Calculated properties

the monoclinic GeSiSn (100) surface (C2/m) (18.7 Å film, hydrogen-capped) was studied in PBEsol, where its electron affinity equals 4.08 eV.
Within LAK, the ferroelectric sodium nitrite (010) surface (10.8 Å film) is found to have an electron affinity of 4.27 eV.
Within HSE06@PBE, an ultrathin sheet of monoclinic ordered SnSe0.5Te0.5 (P21/m) (2 layers) is found to have an electron affinity of 3.31 eV.
Within PBE+D3(BJ), an ultrathin sheet of monoclinic CrMoO5S (Pm) (1 layer) (remark: doubtful) is found to have an electron affinity of 6.45 eV.